First-principles data

According to PET-OMat-S (machine-learned potential), Cu2 Pd5 Pt1 (#139) has a shear sound speed (polycrystalline) of 2.040 km/s and a Debye temperature (elastic) of 280.5 K.